DFT results

## elementary step SiH(CH₃)₃* → Si(CH₃)₃* + H* on O-covered Mo(110) with 10.7 preadsorbed O atoms per nm², 1.12 nm² of surface per periodic cell
RPBE//rev-vdW-DF2 results
remark: the layer has a lower arrangement that the search missed; the barrier may be too high, as the path starts above the reactants' lowest state; the saddle has no imaginary mode on a rigid slab; any barrier to entering the layer is left out
TS energy vs. gas-phase reactant: 1.17 eV

## reaction Rh(cod)(Cp)* → Rh(cyclo[CCH2CH2CHCHCH2CH2CH])(Cp)* + H* on Rh(211) precovered with 7.9 O per nm², 1.78 nm² cell, cod: 1,5-cyclooctadiene
optB88-vdW//rev-vdW-DF2 results
remark: the same calculation in rev-vdW-DF2 missed its lab check on clean surfaces' barriers; the barrier may be too high, as the path starts above the reactants' lowest state; the layer rearranges into a higher form than its reference, and a lower one may exist
TS energy vs. gas-phase reactant: -0.16 eV
change in transition-state energy from the clean surface, with both energies relative to the gas: 2.49 eV

## dissociation of adsorbed CH₃CH(CH₃)OH into adsorbed CH₃CH(CH₂)OH and H on PF₃-precovered Ru(0001) (2.9 PF₃ per nm²), 1.02 nm² of surface per periodic cell
r2SCAN+rVV10//rev-vdW-DF2 results
remark: the same calculation in rev-vdW-DF2 missed its lab check on clean surfaces' barriers; any barrier to entering the layer is left out
TS energy vs. gas-phase reactant: -0.73 eV

## conversion of surface-bound N₂O to surface-bound NO and one N adatom on Ir(111) with acac preadsorbed at an areal density of 3.1 nm⁻², 1.61 nm² cell, acac: acetylacetonate
optB88-vdW//rev-vdW-DF2 results
remark: the same calculation in rev-vdW-DF2 missed its lab check on clean surfaces' barriers; the layer has a lower arrangement that the search missed; the barrier may be far too high, as the path may not begin at the reactant's lowest pose; the search may have missed a lower arrangement of the layer
TS energy vs. gas-phase reactant: 0.09 eV